1. ZnIrZr2(100) slab in P21/m, slab thickness = 10.1 Å: LDA (remark: doubtful: it includes the strain energy of another functional's geometry) surface energy 2.01 J/m²
2. Sb3AsS6 in P21/m, two-dimensional structure, 2-layer: LDA ionization energy 5.32 eV
3. delafossite AgScO2: HSE E_f -2.40 eV/atom
4. tetragonal tungstic oxide in P4/nmm, Te-on-W substitution (Te(W)), site fraction 1/8: HSE theoretical maximum gap around the Fermi energy 2.154 eV, theoretical occupied-unoccupied gap 2.154 eV [lab value: undoped WO3 (P21/c): band gap = 2.8 eV (approximate)]
5. lanthanum orthotantalate in C2/c: HSE E_f -3.40 eV/atom
6. Cu3IrIn8 in Pm-3m: GGA-PBEsol E_f -0.05 eV/atom
7. Ni4Pt7CoFe2 in P4mm: r²SCAN E_f -0.19 eV/atom
8. VAgBaTe3(001) slab in P21/m, slab thickness = 9.5 Å: HISS (remark: doubtful) theoretical bandgap energy 1.03 eV